Simulation summary

orthorhombic Sr₂Ca₂SiGe in Imma, #74, (001) plane strained biaxially by -1.5% by hybrid DFT (HSE06) → length of lattice vector a 6.893 Å, lattice constant b 6.892 Å, c lattice constant 15.74 Å, ρ 3.164 g/cm3, nearest-neighbor distance averaged over all atoms 3.082 Å, shortest bond length from Ge to its first coordination sphere 3.051 Å
trigonal In₂PdAu₃Sn₃ in P3m1, #156 by SevenNet-l3i5 (machine-learned potential) (remark: without LO-TO splitting) → highest phonon wavenumber at q = 0 (without LO–TO splitting) 148 cm^-1
CrZn12 in Im-3 by r²SCAN+rVV10 (remark: not the ground state) → theoretical band gap E_g 0.00 eV
Sr2ZnH6 in P-3m1 by DFT (r2SCAN) → electron effective mass 0.37 m0